Compound, Space group, System, Functional, Remark, Result
NaGeO6I, P312, -, PBEsol+D3(BJ), doubtful, hole mass (harmonic mean over directions) 4.476 m_e
GeTe2, Fdd2, -1.5% (001) biaxial strain, r²SCAN, without LO-TO splitting, highest zone-center phonon frequency 262 cm-1
magnesium cadmium oxide (Mg5CdO6), P4/mmm, -, GGA-PBEsol, -, calculated band gap 1.42 eV
Pb2Ba2SbSe2Br, I4/mmm, -, HLE16, -, hole mass (harmonic mean over directions) 0.558 m_e